Computed values

We ran r2SCAN on Cd₂Pb₂SSe₃ in P3m1, #156 and found that its density is 5.823 g/cm³, its mean distance to the nearest neighbour is 2.721 Å, its lattice constant a is 4.304 Å, its lattice constant c is 16.14 Å and its mean distance from the Pb site to its 4 nearest neighbours is 2.944 Å. We ran HSE06 on Y₂AlInO₆ in Cm, #8 (-1% biaxial strain in the (100) plane) and found that its calculated smallest direct gap is 4.465 eV, its energy relative to the unstrained cell is 2.301 meV/atom and its mean in-plane stress, positive in tension is -2.927 GPa. We ran PBEsol on antifluorite Mg₂C (+3% biaxial strain in the (001) plane, other dimensions held) and found that its lowest optical phonon at the zone centre (negative if imaginary) is 333.9 cm⁻¹. We ran HSE06 on GdTeSe₂O in P4/nmm, #129 (on the lattice of LaTeSe2O) and found that its calculated band gap is 0.00 eV.